DFT results

Task: estimate the r2SCAN (VASP, relaxed) result for B_Ge at the a-Ti₀.₃₃(Si,Ge)0.67/Si₀.₅Ge₀.₅ interface (layer 2, site 4, neighbors: 1 Ti + 3 Ge + 1 Si, sample 4).
Answer: segregation energy relative to the bulk -0.674 eV, electron SBH shift 0.267 eV and ΔV on dopant incorporation -11.9 Å3

Q: What does r2SCAN (VASP, relaxed) give for Si-site As at the junction of amorphous Ti₀.₅₀Si₀.₅₀ with Si (sample no. 14, layer 1, site no. 3, local environment: 4 Ti, 2 Si)?
A: The segregation energy relative to the bulk is -0.831 eV, the electron SBH shift is -0.0147 eV and the ΔV on dopant incorporation is 2.43 Å3.

Task: estimate the PET-MAD (a learned potential, unrelaxed) result for S for Ge in the film (site 10, with 8 Ti and 1 Si as neighbours) at a contact of amorphous Ti0.62(Si,Ge)0.38 on Si0.5Ge0.5, sample 1.
Answer: segregation energy relative to the bulk -2.48 eV

Q: What does r2SCAN (VASP, relaxed) give for sample 3 of the Si/amorphous Ti₀.₅₀Si₀.₅₀ junction with Si replaced by S at site 5 of the film (neighbour shell of 8 Ti and 1 Si)?
A: The segregation energy relative to the bulk is -2.99 eV, the electron SBH shift is 0.148 eV and the ΔV on dopant incorporation is 1.75 Å3.

Q: What does PET-MAD (a learned potential, unrelaxed) give for Ga substituting for Ge in plane 2 (site 2, 1 Ge and 3 Si neighbors) at the a-Ti₀.₃₃(Si,Ge)0.67/Si₀.₅Ge₀.₅ interface, sample 4?
A: The segregation energy relative to the bulk is -0.0991 eV.

Q: What does r2SCAN (VASP, unrelaxed) give for Si-site B at the junction of amorphous Ti₀.₅₀Si₀.₅₀ with Si (sample no. 15, layer 2, site no. 4, local environment: 1 Ti, 4 Si)?
A: The segregation energy relative to the bulk is -0.47 eV and the electron SBH shift is 0.267 eV.

Task: estimate the r2SCAN (VASP, relaxed, force limit: 0.015, spin orbit: False) result for Sb substituting for Ge in plane 5 (site 3, 2 Ge and 2 Si neighbors) at the a-Ti₀.₅₀(Si,Ge)0.50/Si₀.₅Ge₀.₅ interface, sample 2.
Answer: segregation energy relative to the bulk -0.256 eV, electron SBH shift -0.665 eV and ΔV on dopant incorporation 9.55 Å3

Q: What does r2SCAN (VASP, relaxed) give for the indium impurity occupying silicon site 3 in plane 3, surrounded by 4 Si, at an amorphous Ti₀.₅₀Si₀.₅₀ contact on silicon (sample 7)?
A: The segregation energy relative to the bulk is -1.10 eV, the electron SBH shift is 0.316 eV and the ΔV on dopant incorporation is 4.38 Å3.

Q: What does r2SCAN (VASP, relaxed) give for the phosphorus atom replacing germanium at site 4 (atomic plane 3, 4 Si in the first coordination shell) in sample 2 of the junction between Si₀.₅Ge₀.₅ and amorphous Ti₀.₅₀(Si,Ge)0.50?
A: The segregation energy relative to the bulk is -0.0953 eV, the electron SBH shift is -0.242 eV and the ΔV on dopant incorporation is -0.0602 Å3.

Q: What does r2SCAN (VASP, relaxed) give for As for Ge in plane 3 (site 3, with 2 Ge and 2 Si as neighbours) at a contact of amorphous Ti0.50(Si,Ge)0.50 on Si0.5Ge0.5, sample 1?
A: The segregation energy relative to the bulk is -0.566 eV, the electron SBH shift is -0.292 eV and the ΔV on dopant incorporation is 1.58 Å3.

Q: What does r2SCAN (VASP, relaxed, k points: 4) give for P for Si in plane 5 (site 1, with 4 Si as neighbours) at a contact of amorphous Ti0.33Si0.67 on Si, sample 1?
A: The segregation energy relative to the bulk is -0.376 eV, the electron SBH shift is -0.988 eV and the ΔV on dopant incorporation is -1.53 Å3.

Task: estimate the PET-MAD (a learned potential, unrelaxed) result for Se for Si in the film (site 11, with 6 Ti and 3 Si as neighbours) at a contact of amorphous Ti0.50Si0.50 on Si, sample 23.
Answer: segregation energy relative to the bulk -0.597 eV

Q: What does PET-MAD (a learned potential, unrelaxed) give for Ga for Si in plane 2 (site 2, with 1 Ti and 4 Si as neighbours) at a contact of amorphous Ti0.50Si0.50 on Si, sample 26?
A: The segregation energy relative to the bulk is -0.486 eV.